We ran LAK on r2SCAN geometries on an In atom (neighbours O at 2.10, 2.11, 2.19, 2.26, 2.32 and 2.51 Å; nearest metal Ga at 3.22 Å; 4.41 Å from the defect) at interstitial H (charge 0; as H on metal; nearest metals Zn at 1.7 Å, Zn at 1.8 Å, Ga at 2.9 Å, Zn at 3.4 Å and Zn at 3.5 Å) in amorphous InGaZnO4 cooled from the melt at 3 K/ps (remark: a learned potential made the glass; the isotropic part lacks core polarization; this form is never the stable one in HSE06) and found that its ¹¹⁵In isotropic hyperfine coupling constant is -71.3 MHz, its ¹¹⁵In hyperfine coupling tensor principal component (smallest in magnitude) is -67.0 MHz, its principal hyperfine parameter Aii of ¹¹⁵In (second largest in magnitude) is -72.8 MHz and its ¹¹⁵In A-tensor principal value (largest by absolute value) is -74.1 MHz.